1. corundum-type V2O3 (R-3c, No. 167): PBEsol+DMFT largest long-lived d-shell local moment in the paramagnetic state 1.627 Bohr magnetons, maximum instantaneous local moment of a d shell 2.060 Bohr magnetons
2. (110)-oriented Pd2Pt3Ba8 surface (C2/m, No. 12), 22.9 Å thick film: r2SCAN+rVV10+SOC (remark: doubtful: it includes the strain energy of another functional's geometry) surface energy σ 0.5 J/m2
3. In3AsS2 (Immm), neutral S vacancy, 30-atom cell: r²SCAN mean density of states in a window of roughly ±0.4 eV centred on E_F 0.257 states/eV per atom
4. CuCd2MgO4 (Cmmm, No. 65): GGA-PBEsol ΔE_f -1.2 eV per atom
5. AuCo7Fe2Ti2 (Pm, No. 6), distant dopant pair: BEEF-vdW (remark: doubtful) mean density of states in a window of roughly ±0.4 eV centred on E_F 1.200 states/eV per atom, spin polarisation of the electronic states near the Fermi level -63.14 %, net magnetic moment of the simulation cell (spin only) 27.61 Bohr magnetons, largest local magnetic moment (spin contribution) 2.842 Bohr magnetons
6. CdAs2 (I4122), V substituting for Cd, 1 in 16: r²SCAN ΔE_sub 0.9 eV
7. (10-10)-oriented wurtzite LiBr surface, 10.7 Å thick film: GGA-PBEsol ⟨d_NN⟩ 2.455 Å, geometric slab thickness excluding atomic radii 8.592 Å, minimum interatomic distance 2.392 Å
8. MnPd8 (I4/mmm), neutral C interstitial, 27-atom cell, Mn-rich: SOGGA (remark: doubtful: it includes the strain energy of another functional's geometry) defect formation enthalpy ΔH_f 0.6 eV
9. CdCuAgGeSe4 (I-4, No. 82), point defect Ga_Cd, 1 out of 4: HSE (remark: doubtful: it includes the strain energy of another functional's geometry) ΔE_sub 0.9 eV
10. Au2ThSi2 (I4/mmm, No. 139): GGA-PBEsol ΔE_f -0.6 eV per atom
11. H4MnPO5F (P-1, No. 2), point defect Fe_Mn, 1 out of 4: LDA+U net magnetic moment of the simulation cell (spin only) 19 Bohr magnetons, largest local magnetic moment (spin contribution) 4.656 Bohr magnetons
12. Zr5MoRh4 (P4/mmm): PET-OMAD-S (machine-learned potential) lowest ω_opt(Γ) (< 0 if imaginary) 42.76 cm⁻¹
13. Ni3Pt3Mo (P63/m, No. 176): vdW-DF2 (remark: doubtful: it includes the strain energy of another functional's geometry) ΔE_f 0.0 eV per atom
14. Ga2CdSiO6 (P-3m1, No. 164), point defect Si_Ga^{×}, 40-site supercell: r²SCAN mean outward relaxation of the nearest neighbours around the defect -0.190 Å, displacement d_max of the most displaced host atom 0.243 Å
15. RbAmO2F2 (R-3m), (11-20) surface, 4.2 Å film: GGA-PBEsol surface energy σ 0.2 J/m2
16. Mo4CP (I422): PBEsol+DMFT largest long-lived d-shell local moment in the paramagnetic state 0.094 Bohr magnetons, maximum instantaneous local moment of a d shell 1.737 Bohr magnetons, quasiparticle mass renormalisation 1.105